First-principles data

Formula, Symmetry, Case, Theory, Remark, Result
Si (silicon), -, "pair made of antimony on a lattice site and the hydrogen interstitial, in its lowest form at each charge", r²SCAN, -, "relaxation volume (charge 0) 13.6 Å³; slope of the formation energy with tensile biaxial strain in the (001) plane (charge 0) -104 meV/%; slope of the formation energy with tensile strain under uniaxial stress along [110] (charge 0, minimum over orientations) -54 meV/%; slope of the formation energy with tensile strain under uniaxial stress along [110] (charge 0, maximum over orientations) -44 meV/%"
GaN (gallium nitride), -, "pair made of a gallium-site vacancy and a nitrogen-site vacancy, in its lowest form at each charge", r²SCAN, not checked against measurements, "relaxation volume (charge -2, Fermi level at the valence band top) -2.6 Å³; relaxation volume (charge -2, Fermi level at the conduction band bottom) -14.0 Å³; slope of the formation energy with tensile biaxial strain in the (001) plane (charge -2, Fermi level at the valence band top) 128 meV/%; slope of the formation energy with tensile strain under uniaxial stress along [100] (charge -2, Fermi level at the valence band top) 43 meV/%"
monoclinic HfO2, P21/c, "interstitial As, in the lowest form on its migration path", GGA-PBEsol, not checked against measurements, "relaxation volume (charge +3, Fermi level at the valence band top) 15.7 Å³; relaxation volume (charge +3, Fermi level at the conduction band bottom) 20.2 Å³"
4H-silicon carbide, "P63mc, #186", "pair made of a phosphorus substitutional on carbon and the oxygen interstitial, in its lowest form at each charge", DD-r²SCAN, not checked against measurements, "relaxation volume (charge -1, Fermi level at the valence band top) 22.0 Å³; relaxation volume (charge -1, Fermi level at the conduction band bottom) 21.5 Å³; slope of the formation energy with tensile biaxial strain in the (001) plane (charge -1, Fermi level at the valence band top) -540 meV/%; slope of the formation energy with tensile strain under uniaxial stress along [100] (charge -1, Fermi level at the valence band top, minimum over orientations) -220 meV/%; slope of the formation energy with tensile strain under uniaxial stress along [100] (charge -1, Fermi level at the valence band top, maximum over orientations) -206 meV/%"
low quartz (silica), -, "platinum interstitial, in its lowest form at each charge", HSE, not checked against measurements, "relaxation volume (charge 0) 24.2 Å³; slope of the formation energy with tensile biaxial strain in the (001) plane (charge 0) -84 meV/%; slope of the formation energy with tensile strain under uniaxial stress along [100] (charge 0, minimum over orientations) -72 meV/%; slope of the formation energy with tensile strain under uniaxial stress along [100] (charge 0, maximum over orientations) -19 meV/%"
α-alumina, -, "pair made of a carbon substitutional on aluminum and an oxygen-site vacancy, in its lowest form at each charge", DD-r²SCAN, not checked against measurements, "relaxation volume (charge +1, Fermi level at the valence band top) 1.1 Å³; relaxation volume (charge +1, Fermi level at the conduction band bottom) 9.2 Å³; slope of the formation energy with tensile biaxial strain in the (001) plane (charge +1, Fermi level at the valence band top) 173 meV/%; slope of the formation energy with tensile strain under uniaxial stress along [100] (charge +1, Fermi level at the valence band top, minimum over orientations) 43 meV/%; slope of the formation energy with tensile strain under uniaxial stress along [100] (charge +1, Fermi level at the valence band top, maximum over orientations) 74 meV/%"
wurtzite AlN, P63mc, "Hg on Al's site, in its lowest form at each charge", HSE, not checked against measurements, "relaxation volume (charge -1, Fermi level at the valence band top) 11.6 Å³; relaxation volume (charge -1, Fermi level at the conduction band bottom) 4.6 Å³; slope of the formation energy with tensile biaxial strain in the (001) plane (charge -1, Fermi level at the valence band top) -305 meV/%; slope of the formation energy with tensile strain under uniaxial stress along [100] (charge -1, Fermi level at the valence band top) -108 meV/%"
HfZrO4 (HZO), "Pc, #7", "platinum interstitial, an ordered alloy, in the lowest form on its migration path", HSE, a rival form or path lies close; not checked against measurements, relaxation volume (charge 0) 22.1 Å³